Simulation summary

We ran PBEsol on HSE06 geometries on an As–vacancy defect pair (As_Si–V_C) in 4H-carborundum (4H polytype, charge +2, spin 1/2, on the hexagonal site of C and the hexagonal site of Si, about C3v symmetry, nucleus: C with 3 Si at 1.89 to 1.90 Å and 1 As at 1.95 Å, 1.95 Å from the atom with the most spin, mean of 3 alike) and found that its isotropic ¹³C hyperfine coupling constant is 13.3 MHz, its dipolar ¹³C hyperfine coupling constant T (A∥ = a_iso + 2T) is 5.06 MHz and its Voronoi spin population of the atom is 0.049 electrons.